DFT results

At the r²SCAN level, Ba3Zr2O7 (I4/mmm) shows an effective mass of holes in the a–b plane of 4.5 m₀ and a hole effective mass along c of 2.8 m₀.